r2SCAN+rVV10 predicts that a neutral missing F atom (VF) (8-fold site) in PbLaCsF6 (space group P3, No. 143) (27-atom cell) has a net spin magnetic moment per cell of 1 μ_B and a largest single-site spin moment (m_max) of 0.117 μ_B.

LDA predicts that a substitutional Cd impurity at the Mg site (CdMg) in In3Pd4Mg (space group I4/mmm, No. 139) (1 in 4) has a density of states N(E) averaged over approximately EF ± 0.4 eV of 0.348 states/eV per atom.

HSEsol gives a substitutional Au impurity at the Cu site (AuCu) (site 4 of 4) in Cu7Pt4Rh (space group P-3m1, No. 164) (14.3% Au) a density of states N(E) averaged over approximately EF ± 0.4 eV of 0.398 states/eV per atom.

r2SCAN+SOC gives a (100)-oriented La4CaN4 surface (space group I4/m, No. 87) (8.2 Å film) a density of states N(E) averaged over approximately EF ± 0.2 eV of 0.384 states/eV per atom.

r²SCAN predicts that GaRhHfMg (space group F-43m, No. 216) has a unit-cell parameter a of 6.433 Å, a density of 9.367 g/cm³, a ⟨dNN⟩ of 2.786 Å and a mean separation ⟨d⟩ between hafnium and its 8 closest neighbors of 2.786 Å.

evGW@r2SCAN predicts that a substitutional Ta impurity at the Nb site (TaNb) in Nb2Ba4O9 (space group P6_3/m, No. 176) (1 in 4) has a calculated maximum gap around the Fermi energy of 5.718 eV and a calculated HOMO-LUMO energy gap ΔEHL of 5.718 eV.

r2SCAN+rVV10 gives a sheet of WMoSTe3 (space group P21/m) (2 layers) an electron affinity χ of 3.6 eV.

MS0 predicts that MgGe2I6 (space group C2/m, No. 12) has a calculated smallest direct gap of 2.548 eV.